Simulation summary

Compound; Symmetry; lab value; Theory; Result
tetragonal Ba5AuZn4; P4/mmm; -; r2SCAN meta-GGA; "free-carrier plasma energy without interband screening 4.27 eV; lowest bare plasma energy over all polarisations 3.97 eV; lowest bulk plasmon energy 8.56 eV; quasi-static Q_LSPR (−ε1/ε2) at 633 nm 0.23; opaque-surface solar absorptance α_sol 37 %; visible light transmittance of a 10 nm film 37 %"
YMgScS4; Imma; -; r2SCAN meta-GGA; "second-order elastic constant C44 36.2 GPa; second-order elastic constant C55 36.2 GPa; second-order elastic constant C66 18.9 GPa"
hexagonal LaNi2Si; P63/mmc; -; r2SCAN meta-GGA; "elastic shear modulus 35.0 GPa; elastic modulus 95.0 GPa; Poisson coefficient 0.36; mass density 6.76 g cm⁻³; B 110 GPa; universal anisotropic index 2.4"
trigonal Ca2Ag6In; P-3m1; -; r2SCAN meta-GGA; "ε″ (interband, 0.5 eV) 101; ε″ (interband, 0.75 eV) 74; ε″ (interband, 1 eV) 50; ε″ (interband, 1.25 eV) 28; ε″ (interband, 1.5 eV) 19; ε″ (interband, 2 eV) 10"
monoclinic GeOSe; Cc; -; r2SCAN meta-GGA; splitting of the top two valence bands 0.98 eV
CrMn4Co10Si5; R-3m; -; r2SCAN meta-GGA; "occupation n_3d per Cr atom 5.2; centre of gravity of the occupied Cr 3d states with respect to the Fermi energy -2.13 eV; occupation n_3d per Mn atom 5.8; centre of gravity of the occupied Mn 3d states with respect to the Fermi energy -2.50 eV; occupation n_3d per Co atom 8.0; centre of gravity of the occupied Co 3d states with respect to the Fermi energy -2.23 eV"
orthorhombic Fe2HfSi; Cmcm; -; r2SCAN meta-GGA; "DOS at the Fermi level (SOC included) 0.48 per eV per atom; E_coh with spin-orbit coupling 5.38 eV atom⁻¹"
monoclinic PbMnIn2Br6; P21/c; -; r2SCAN+U+rVV10; "Pb-site Vzz 4.29 ×10²¹ V/m²; EFG asymmetry parameter η at the Pb site 0.90; Mn-site Vzz -0.46 ×10²¹ V/m²; EFG asymmetry parameter η at the Mn site 0.78; size of the Mn NMR quadrupolar coupling CQ 3.66 MHz; highest-frequency Mn NQR line 1.00 MHz"
tetragonal Y4Al; I4/m; -; r2SCAN meta-GGA; "mean atoms-in-molecules (AIM) basin volume for Y 27.7 Å^3; mean atoms-in-molecules (AIM) basin volume for Al 38.8 Å^3"
monoclinic LiCo2P3O10; P21/m; -; r2SCAN+U; "logarithmic volume derivative of the magnetic moment 0.00; B 112 GPa"
hexagonal Zr5CoPb3; P63/mcm; -; r2SCAN meta-GGA; "product of resistivity and electron mean free path along the least favourable axis 48.1 ×10⁻¹⁶ Ω m²; spin polarization of the current -11 %"
Fe(SCN)2; C2/m; -; r2SCAN+rVV10; total magnetic moment per atom 0.00 Bohr magnetons per atom
orthorhombic Ti4NiC2; Cmcm; -; r2SCAN meta-GGA; E_f -0.72 eV atom⁻¹
gray antimony (Sb); -; C11 101.3 GPa (single crystal, 295 K), C12 31.4 GPa (trigonal, single crystal, 298 K), C13 27 GPa (trigonal, single crystal, 298 K), C33 45 GPa (single crystal, 295 K), C44 39.5 GPa (α-As type); r2SCAN+rVV10; "second-order elastic constant C11 104 GPa; second-order elastic constant C12 25.8 GPa; second-order elastic constant C13 23.2 GPa; second-order elastic constant C33 42.5 GPa; second-order elastic constant C44 38.4 GPa; second-order elastic constant C14 -23.2 GPa"
orthorhombic Sr3Ni3Zn; Cmcm; -; r2SCAN meta-GGA; density of states at the Fermi level 0.59 per eV per atom
tetragonal La2Pd3AgSb4; P-4m2; -; r2SCAN meta-GGA; density of states at the Fermi level 0.36 per eV per atom
Cs8HI4Br3; R-3m; -; r2SCAN+rVV10; theoretical bandgap energy 3.33 eV
tetragonal Sr4BiP2; I-42d; -; r2SCAN+rVV10; "ε″ (interband, 3 eV) 10; ε″ (interband, 5 eV) 9.3"
monoclinic CsFePaN3; P21/m; -; r2SCAN meta-GGA; E_f -0.91 eV atom⁻¹
tetragonal Ta4Nb3Pd; P4/mmm; -; r2SCAN meta-GGA; "elastic shear modulus 53.6 GPa; elastic modulus 147 GPa; Poisson coefficient 0.38; mass density 13.1 g cm⁻³; B 197 GPa; universal anisotropic index 0.06"
rhombohedral ordered Rb0.8Li0.2I; R-3m; -; r2SCAN+rVV10; "electron DOS mass mde 0.33 m_0; conduction-band effective DOS at 300 K 4.8e+18 cm^-3; energy separation between the two lowest conduction bands 0.46 eV; mh* 9.5 m_0; density of states effective mass of holes 9.3 m_0; Nv at 300 K 7.2e+20 cm^-3"
monoclinic Sr3La3Zn2RuO12; Cm; -; r2SCAN meta-GGA; "occupation n_5d per La atom 1.2; DOS-weighted average of E − E_VBM over occupied La 5d states -2.99 eV; occupation n_4f per La atom 0.2; DOS-weighted average of E − E_VBM over occupied La 4f states -2.15 eV; occupation n_3d per Zn atom 9.9; DOS-weighted average of E − E_VBM over occupied Zn 3d states -5.05 eV"
monoclinic YSbAs2; Pm; -; r2SCAN+rVV10; E_f -0.85 eV atom⁻¹
monoclinic LiMn(SO4)(OH); P21/c; -; r2SCAN+U; energy separation to the next valence band of the same spin 0.13 eV